DFT results

Task: estimate the vdW-DF-cx result for Mg2Zn5STe6 (Cm).
Answer: directionally averaged hole effective mass (harmonic mean) 0.397 m_e

Q: What does rev-vdW-DF2 give for HfSn2S5Se (Cm)?
A: The volume is 23.4 Å³ per atom.

Q: What does DFT (r2SCAN) give for spinel Sc2CdS4?
A: The formation energy per atom is -1.83 eV per atom.

Task: estimate the DFT (PBEsol) result for SrPt2B2 (Fddd).
Answer: formation energy per atom -0.52 eV per atom